Computed values

Task: estimate the LDA result for a palladium-on-gold substitution in yuanjiangite (SnAu) (6.25% Pd).
Answer: D(E) averaged from about 0.4 eV below to about 0.4 eV above EF 0.306 states/eV per atom

Task: estimate the PBEsol result for a neutral boron monovacancy (site 1 of 2) in MoNbB4 (space group Pmmm, orthorhombic) (24-atom cell).
Answer: D(E) averaged from about 0.4 eV below to about 0.4 eV above EF 0.363 states/eV per atom

Q: What does PBE give for FeB-type titanium monosilicide (space group Pnma, orthorhombic)?
A: The D(E) averaged from about 0.4 eV below to about 0.4 eV above EF is 0.398 states/eV per atom.

Q: What does LDA give for PbSi5Ge3C3 (space group Cm, monoclinic)?
A: The D(E) averaged from about 0.4 eV below to about 0.4 eV above EF is 0.174 states/eV per atom.

Q: What does r²SCAN give for neutral hafnium on the rhenium site in ReHfSi (space group P31m, trigonal) (27-atom cell)?
A: The D(E) averaged from about 0.4 eV below to about 0.4 eV above EF is 0.340 states/eV per atom.

Q: What does PBEsol give for WTaC2 (space group P-6m2, hexagonal)?
A: The D(E) averaged from about 0.4 eV below to about 0.4 eV above EF is 0.486 states/eV per atom.

Q: What does rev-vdW-DF2 give for Rh3Fe3SiGe2 (space group P-6, hexagonal)?
A: The D(E) averaged from about 0.4 eV below to about 0.4 eV above EF is 0.846 states/eV per atom, the near-EF spin polarization is -60.30 % and the largest atomic spin magnetic moment is 2.608 Bohr magnetons.

Q: What does optB88-vdW give for WTaS2Se2 (space group P-6m2, hexagonal)?
A: The D(E) averaged from about 0.4 eV below to about 0.4 eV above EF is 0.355 states/eV per atom.

Q: What does LDA give for silver subfluoride (Ag2F) (space group P-3m1, trigonal)?
A: The D(E) averaged from about 0.4 eV below to about 0.4 eV above EF is 0.121 states/eV per atom.

Task: estimate the PBEsol result for a scandium-on-hafnium substitution in AgHf2 (space group I4/mmm, tetragonal) (25% Sc).
Answer: D(E) averaged from about 0.4 eV below to about 0.4 eV above EF 0.620 states/eV per atom

Task: estimate the PBEsol result for AlB2-type tantalum diboride (space group P6/mmm, hexagonal) (under +0.75% of biaxial strain in the (0001) plane).
Answer: D(E) averaged from about 0.4 eV below to about 0.4 eV above EF 0.322 states/eV per atom

Task: estimate the LDA result for a neutral W vacancy in WSiC2 (space group P3m1) (36-atom cell).
Answer: D(E) averaged from about 0.4 eV below to about 0.4 eV above EF 0.338 states/eV per atom

Task: estimate the PBE result for a tin-on-aluminum substitution (next to 4 Rh and 4 Ru) in Al5Rh2Ru3 (space group C2/m, monoclinic) (20% Sn).
Answer: D(E) averaged from about 0.4 eV below to about 0.4 eV above EF 0.288 states/eV per atom

Task: estimate the LDA result for an arsenic-on-germanium substitution (site 2 of 4) in ordered Sn0.125Si0.375Ge0.5 (space group R3m, rhombohedral) (6.25% As) (remark: doubtful).
Answer: D(E) averaged from about 0.4 eV below to about 0.4 eV above EF 0.143 states/eV per atom

Q: What does r²SCAN give for a neutral arsenic monovacancy in CuNaAs (space group P63/mmc, hexagonal) (24-atom cell) (remark: doubtful)?
A: The D(E) averaged from about 0.4 eV below to about 0.4 eV above EF is 0.489 states/eV per atom.

Task: estimate the PW91 result for MnNbSi (space group P-62m, hexagonal).
Answer: D(E) averaged from about 0.4 eV below to about 0.4 eV above EF 0.729 states/eV per atom, near-EF spin polarization 21.00 % and largest atomic spin magnetic moment 0.687 Bohr magnetons

Task: estimate the SCAN result for a neutral C vacancy (next to 3 Ta and 3 W) in Ta3WC2 (space group P3m1) (24-atom cell).
Answer: D(E) averaged from about 0.4 eV below to about 0.4 eV above EF 0.461 states/eV per atom

Q: What does PBE give for neutral hafnium on the zirconium site in ZrHf2CN2 (space group P3m1, trigonal) (24-atom cell)?
A: The D(E) averaged from about 0.4 eV below to about 0.4 eV above EF is 0.273 states/eV per atom.

Q: What does PBEsol give for Co6MoTa (space group P4/mmm, tetragonal)?
A: The D(E) averaged from about 0.4 eV below to about 0.4 eV above EF is 0.931 states/eV per atom.

Q: What does r²SCAN give for a platinum-on-zinc substitution in Zn2C (space group Pnnm, orthorhombic) (1 in 16)?
A: The D(E) averaged from about 0.4 eV below to about 0.4 eV above EF is 0.131 states/eV per atom.

Task: estimate the LAK result for AlCuTi2 (space group P4/mmm, tetragonal).
Answer: D(E) averaged from about 0.4 eV below to about 0.4 eV above EF 0.955 states/eV per atom

Q: What does WC give for a free-standing 2D crystal of Fe2PCl?
A: The D(E) averaged from about 0.4 eV below to about 0.4 eV above EF is 0.725 states/eV per atom and the near-EF spin polarization is -12.67 %.

Task: estimate the PBE result for Hf3ZrTi2N6 (space group Pm).
Answer: D(E) averaged from about 0.4 eV below to about 0.4 eV above EF 0.368 states/eV per atom

Q: What does PBEsol give for N substituting for O (next to 1 Nb and 1 V) in VNbO4 (space group Imm2) (6.25% N)?
A: The D(E) averaged from about 0.4 eV below to about 0.4 eV above EF is 0.342 states/eV per atom, the near-EF spin polarization is 70.92 %, the total spin moment ms of the cell is 6.853 Bohr magnetons and the largest atomic spin magnetic moment is 1.102 Bohr magnetons.

Task: estimate the rSCAN result for ε-HfH2 (space group I4/mmm).
Answer: D(E) averaged from about 0.4 eV below to about 0.4 eV above EF 0.185 states/eV per atom

Q: What does PBE give for IrZr2 (space group I4/mcm, tetragonal)?
A: The D(E) averaged from about 0.4 eV below to about 0.4 eV above EF is 1.102 states/eV per atom.

Task: estimate the LDA result for IrTi2ZrHf4Si8 (space group Pm, monoclinic).
Answer: D(E) averaged from about 0.4 eV below to about 0.4 eV above EF 0.445 states/eV per atom

Task: estimate the optB86b-vdW result for Al2Li3Pd3 (space group Pmm2, orthorhombic).
Answer: D(E) averaged from about 0.4 eV below to about 0.4 eV above EF 0.401 states/eV per atom

Task: estimate the PBEsol result for fluorite europium(II) fluoride.
Answer: D(E) averaged from about 0.4 eV below to about 0.4 eV above EF 0.362 states/eV per atom, near-EF spin polarization 92.06 % and largest atomic spin magnetic moment 6.663 Bohr magnetons

Task: estimate the PBE result for a silicon-on-arsenic substitution (5-fold site) in ZrHfAs3Se (space group Cmm2, orthorhombic) (under +3% of biaxial strain in the (110) plane (on the ordered crystal's own axes), 1 in 12).
Answer: D(E) averaged from about 0.4 eV below to about 0.4 eV above EF 0.247 states/eV per atom

Task: estimate the rev-vdW-DF2 result for a phosphorus-on-sulfur substitution (site 1 of 4) in Mo3TaS8 (space group P-6m2, hexagonal) (1 in 24).
Answer: D(E) averaged from about 0.4 eV below to about 0.4 eV above EF 0.192 states/eV per atom

Task: estimate the SCAN result for SrNbO3 (space group P4/mbm).
Answer: D(E) averaged from about 0.4 eV below to about 0.4 eV above EF 0.240 states/eV per atom